CsP2BiSe6 (P21) by PBE -> mean bond length between the Cs site and its 8 nearest neighbours 3.854 Å